Simulation summary

Crystal, Case, Theory, Remark, Bader charge of the attacked Ga [e], Bader charge of the leaving O [e], Bader charge of the molecule's attacking H [e], Bader charge of the transferred H [e]
non-crystalline InGaZnO4, "reaction Ga-O + H2 → Ga-H + H-O of one molecule with one Ga-O bond, at one 1.86 Å bond picked as typical, with the attacked Ga bonded to 4 O, and the leaving O to 2 Ga, 1 Zn and 1 In at angles of 83°, 98° and 116° to the bond, in the product", r²SCAN+rVV10, a learned potential made the glass; other bonds change too; reducing the cations instead may be far more favourable; the attacked bond doesn't fully break, 1.65, -1.32, -0.32, 0.65